Ga2SiS5 (P4_2/m) was studied in r2SCAN+rVV10, where its E_form equals -0.8 eV per atom.
Within r2SCAN meta-GGA, lanthanum iron silicide (La2Fe3Si4) (Cmcm) is found to have an E_form of -0.5 eV per atom.
Within r2SCAN meta-GGA, NiAs-type chromium monotelluride is found to have an E_form of -0.4 eV per atom.
Within r2SCAN meta-GGA, CaGeO4 (P-1) is found to have an E_form of -2.0 eV per atom.